First-principles data

| compound | symmetry | theory | result |
|---|---|---|---|
| CN₂OsRe₆ | P6̄m2 | r2SCAN | density 19.11 g/cm³; cohesive energy 7.11 eV/atom; states at Fermi level 0.32 per eV per atom |
| Bi2RhIrSe2 | P21 | r2SCAN+rVV10 | density 11.48 g/cm³; energy above competing phases -1 meV/atom; cohesive energy 4.40 eV/atom |